Calculated properties

Q: What does DFT-r2SCAN give for elemental silver (Ag) (space group Fm-3m)?
A: The visible light transmittance of a 10 nm film is 60 % and the avg. Im ε_inter for λ from 800 to 2500 nm is 0.00.